Computed values

rubidium zinc oxide Rb₂Zn₃O₄ in C2/c, no. 15, neutral zinc monovacancy (site 2 of 2), 36-site supercell, all Δμ = 0 relative to the elemental phases | DFT-LDA (remark: doubtful: it includes the strain energy of another functional's geometry) | defect formation enthalpy ΔHf 5.07 eV
Sc₂AsTe in P6₃/mmc, no. 194, neutral scandium monovacancy, 32-site supercell, all Δμ = 0 relative to the elemental phases | PET-MAD-S 1.6 (machine-learned potential) | defect formation enthalpy ΔHf 2.24 eV
titanium tungsten aluminum carbide Ti₄WAl₂C₃ in R3m, no. 160, neutral titanium monovacancy (site 1 of 4), 40-site supercell, all Δμ = 0 relative to the elemental phases | r²SCAN | defect formation enthalpy ΔHf 6.46 eV
mercury antimonide HgSb₂ in P3̄m1, no. 164, neutral oxygen interstitial, 27-atom supercell, Sb-rich conditions | r²SCAN+rVV10 (remark: doubtful: it includes the strain energy of another functional's geometry) | defect formation enthalpy ΔHf -1.09 eV